First-principles data

- Bi4O7 (space group P-1): DFT-HSE06 clamped-ion dielectric permittivity ε(∞) 5.42, frequency of the lowest Γ-point optical mode 44 1/cm, maximum zone-center phonon frequency with LO-TO splitting 684 1/cm
- inverse spinel magnesium orthostannate (space group Imma): DFT-HSE06 mean atomic volume 11.5 Å3/atom
- SmMn6Ge6 (space group P6/mmm): DFT-r2SCAN crystallographic density D_x 7.92 g cm⁻³, energy relative to competing phases 65 meV/atom, DOS at the Fermi level 0.29 per eV per atom
- BaCuCl3 (space group P21/c): phonons at Γ and the response to a field (r²SCAN+rVV10) static dielectric constant ε_s (AMSET input) 8.5, effective phonon energy for polar optical scattering 19 meV
- NaNi2H3S2O10 (space group C2/m): r²SCAN+U ΔE_f -1.54 eV per atom
- ordered RuSe0.5S1.5 (space group R-3), temperature: 300: Boltzmann equation in r²SCAN+rVV10 BTE-calculated mean phonon thermal conductivity κ_ph at 300 K using the r²SCAN functional 18.48 W/m-K, smallest principal value of the lattice thermal conductivity tensor at 300 K from the Boltzmann transport equation with r²SCAN 17.00 W/m-K, ratio of maximum to minimum directional lattice thermal conductivity at 300 K from the Boltzmann transport equation with the r2SCAN functional 1.13, mean relative phonon linewidth at 300 K (BTE, r2SCAN) 0.40 %, ratio of coherence conductivity κ_c to total lattice thermal conductivity κ_L at 300 K (BTE with the r2SCAN functional) 1.23 %
- Ag2In2TeS3 (space group C2), temperature: 300: DFT-HSE06 HSE06 BTE lattice thermal conductivity κ_L in the best-conducting direction at 300 K 1.39 W/m-K, average isotopically pure lattice thermal conductivity at 300 K (BTE, HSE06) 1.24 W/m-K, fractional four-phonon scattering rate Γ_4/Γ_tot of heat-carrying phonons at 300 K from the HSE06 Boltzmann transport equation (BTE) 25.8 %, mean free path above which phonons carry half of the heat at 300 K (Boltzmann transport, HSE06) 60.9 nm, aa component of the lattice thermal conductivity tensor at 300 K (phonon Boltzmann equation, DFT-HSE06) 1.36 W/m-K, lattice thermal conductivity along the b axis at 300 K from the Boltzmann transport equation with HSE06 1.08 W/m-K
- Ni7Ge (space group Fm-3m): DFT-PBEsol shear modulus 90 GPa, elastic modulus 238 GPa
- Pd2Te (space group Cmc21), (130) surface: DFT-r2SCAN work function Φ 4.78 eV
- PbZr3O4F6 (space group Fm-3m): DFT-r2SCAN shear modulus 73 GPa, elastic modulus 193 GPa
- Mg2HgS3 (space group Fdd2): G0W0 with spin-orbit coupling calculated energy gap 3.29 eV
- ScTi4Se8 (space group C2): a learned potential, Reuss's bound at 300 K, on a structure that the potential relaxed and DFT didn't K_R (300 K, MLIP) 56.2 GPa